Computed values

formula  symmetry  system  functional  remark  vacuum work function [eV]
Mn2FeB2  P4/mbm  (101) facet, 7.7 Å thick layer  DFT-PBEsol  -  4.31
NiPtBi2  P-3m1  (11-20) facet, 10.7 Å thick layer  mBEEF  -  4.47
LaAl2Ge2  -  (11-20) slab, ~8 Å thick, outermost La replaced by Sr  hybrid DFT (HSE06)  doubtful: this k-mesh is coarse for a metal  3.25
NiSbO2  C2221  (110) surface, 8.8 Å film  DFT-PBEsol  -  3.60
WGeAs  C2/m  (010) facet, 9.8 Å thick layer  BEEF-vdW  -  5.00
Ag5Sn  -  (010) slab, approx. thickness: 9 Å, orientation: {110} (parent cubic basis), substitution: Au for outermost Ag  DFT-PBEsol  -  4.77
Ti3In  -  (001) film, about 10 Å thick ({10-10} on the underlying hexagonal axes), with Tl for the outermost In  hybrid DFT (HSE06)  -  4.13
ZrAg2  I4/mmm  (100) surface, 5.3 Å film  hybrid DFT (HSE06)  -  3.95